Calculations on Au4 Fe1 [No. 139] with HISS yield a near-Fermi-level density of states (DOS, window half-width ≈ 0.2 eV) of 0.262 states/eV per atom, a degree of spin polarisation around E_F of -19.26 % and a largest on-site spin moment of 3.518 μB. Calculations on a neutral Ir vacancy (7-fold site) in Y3Ir7Ni2 [C2/m] (36-atom cell) with vdW-DF3-opt2 yield a near-Fermi-level density of states (DOS, window half-width ≈ 0.4 eV) of 0.816 states/eV per atom. Calculations on neutral V_S (next to 1 Cd, 1 Mg and 2 Zn) in Cd1 Mg1 S6 Zn4 [No. 146] (vs. pure elements, 48 atoms/cell) with r²SCAN yield a ΔE_f of 3.35 eV. Calculations on neutral O_i in S1 Sb1 Ti2 [No. 160] (vs. pure elements, 52 atoms/cell) with HSE (remark: doubtful: it includes the strain energy of another functional's geometry) yield a ΔE_f of -1.56 eV. With HSE, we obtain for K_Hf (13-fold site) in Hf3 Te2 [No. 139] (1 out of 15) (remark: doubtful: it includes the strain energy of another functional's geometry) a substitution energy E_sub of 2.53 eV. Calculations on Ag1 Gd1 Mg1 [No. 189] with PBEsol+SOC (remark: not the ground state) yield a net magnetization of 2.44 Bohr magnetons per atom. With r2SCAN+rVV10, we obtain for Ir1 Mg6 [No. 63] a near-Fermi-level density of states (DOS, window half-width ≈ 0.4 eV) of 0.423 states/eV per atom. With PET-OMat-S (machine-learned potential), we obtain for La1 Ni1 Pd1 Sb2 [No. 129] (remark: without LO-TO splitting) a highest-frequency Γ mode without LO–TO splitting of 225 1/cm.